Simulation summary

r²SCAN gives orthorhombic TaNbP<sub>2</sub> (No. 44) (remark: without LO-TO splitting) a highest zone-center phonon frequency of 400 cm⁻¹.

HSE06@PBE predicts that YTaBr2Cl6 (P1) (-0.5% uniaxial strain along [001]) has a calculated smallest direct gap of 3.095 eV.

LDA predicts that orthorhombic MnPdNi<sub>2</sub> (No. 47) has a density of states within about 0.4 eV of the Fermi level of 1.142 states/eV per atom and a largest spin moment on one atom of 2.998 μB.

MACE-MPA-0 (machine-learned potential) gives hexagonal Co<sub>2</sub>NiCu (No. 187) (remark: without LO-TO splitting) a highest zone-center phonon frequency of 262 cm⁻¹.